{"compound": "Cs5AuBr4", "space_group": "I4/mmm", "system": "(110) surface, 14.4 Å film", "method": "r2SCAN meta-GGA", "surface energy per unit area [J/m^2]": 0.1}